Simulation summary

Formula, Case, Functional, Remark, ¹⁷O NMR quadrupolar coupling parameter C_Q [MHz], Quadrupole asymmetry parameter η
amorphous InGaZnO4 of low density (4.75 g/cm³), "O atom (bonded to 1 In and 2 Ga at 1.85 to 2.10 Å), defect-free, quenched sample 1", DFT-r2SCAN, such values missed their lab check; a learned potential made the glass, 6.05, 0.33
amorphous oxide with a metal composition of In:Ga:Zn = 2:2:1, "O atom (bonded to 2 In and 1 Ga at 1.87 to 2.17 Å), defect-free, quenched sample 7", DFT-r2SCAN, such values missed their lab check; a learned potential made the glass, 5.54, 0.57